At the a search for surface states (r2SCAN) level, PrZrO2N in P21/c (remark: may differ on a face or cut of like energy; 4f levels left out) shows a theoretical reach of empty surface states into the gap of 0.00 eV, a theoretical reach of filled surface states into the gap of 0.04 eV and a theoretical part of the gap that surface states fill of 0.04 eV.
According to a search for surface states (r2SCAN+rVV10), PrLuSe3 in Pnma (remark: may differ on a face or cut of like energy; 4f levels left out) has a theoretical reach of empty surface states into the gap of 0.01 eV, a theoretical reach of filled surface states into the gap of 0.18 eV and a theoretical part of the gap that surface states fill of 0.19 eV.
According to a search for surface states (r2SCAN), Hg2CdZnS4 in I-42m has a theoretical reach of empty surface states into the gap of 0.00 eV, a theoretical reach of filled surface states into the gap of 0.00 eV and a theoretical part of the gap that surface states fill of 0.00 eV.
At the a search for surface states (r2SCAN) level, BaCuScS3 in Cmcm shows a theoretical reach of empty surface states into the gap of 0.00 eV, a theoretical reach of filled surface states into the gap of 0.00 eV and a theoretical part of the gap that surface states fill of 0.00 eV.
According to a search for surface states (r2SCAN+rVV10), SrAg2SiS4 in I222 (remark: may differ on a face or cut of like energy) has a theoretical reach of empty surface states into the gap of 0.02 eV, a theoretical reach of filled surface states into the gap of 0.00 eV and a theoretical part of the gap that surface states fill of 0.02 eV.
According to a search for surface states (r2SCAN+rVV10), AgSbSe in Pnma has a theoretical reach of empty surface states into the gap of 0.00 eV, a theoretical reach of filled surface states into the gap of 0.00 eV and a theoretical part of the gap that surface states fill of 0.00 eV.
At the a search for surface states (r2SCAN) level, MgCdO2 in R-3m shows a theoretical reach of empty surface states into the gap of 0.06 eV, a theoretical reach of filled surface states into the gap of 0.03 eV and a theoretical part of the gap that surface states fill of 0.10 eV.
According to a search for surface states (r2SCAN), Ag2HgSnSeS3 in Cm (remark: may differ on a face or cut of like energy; a learned potential puts a cut that couldn't be used 0.07 J/m² lower; a narrow gap among heavy atoms, without spin-orbit coupling) has a theoretical reach of empty surface states into the gap of 0.00 eV, a theoretical reach of filled surface states into the gap of 0.00 eV and a theoretical part of the gap that surface states fill of 0.00 eV.
According to a search for surface states (r2SCAN), SrTi2O5 in Pnma has a theoretical reach of empty surface states into the gap of 0.03 eV, a theoretical reach of filled surface states into the gap of 0.22 eV and a theoretical part of the gap that surface states fill of 0.24 eV.
According to a search for surface states (r2SCAN), Mg3ZnO4 in Pm-3m has a theoretical reach of empty surface states into the gap of 0.59 eV, a theoretical reach of filled surface states into the gap of 0.19 eV and a theoretical part of the gap that surface states fill of 0.78 eV.
At the a search for surface states (r2SCAN) level, MgBeTe2 in I-42d (remark: may differ on a face or cut of like energy) shows a theoretical reach of empty surface states into the gap of 0.00 eV, a theoretical reach of filled surface states into the gap of 0.00 eV and a theoretical part of the gap that surface states fill of 0.00 eV.
At the a search for surface states (r2SCAN) level, RhBO3 in R-3c shows a theoretical reach of empty surface states into the gap of 0.47 eV, a theoretical reach of filled surface states into the gap of 0.27 eV and a theoretical part of the gap that surface states fill of 0.74 eV.